Calculated properties

zinc-blende ZnS(110) with one H2S per outermost Zn, two thirds intact and one third as SH + H, O atom (in OH; bonded to H, and to S of the surface; accepting an H bond from S, donating an H bond to S) of reacted atomic O (turned into OH (with H from the slab, on S)), coverage 0.82 per nm² | PBEsol ΔSCF on r2SCAN+rVV10 geometries (remark: not checked against measurements; the surface is metastable, as it has a lower form; other products may be lower; less sure, as electrons probably drifted into a level that the hole pulls down) | E_B(O 1s) − E_B(O 1s of O bonded to 2 H in gas-phase H2O): -2.33 eV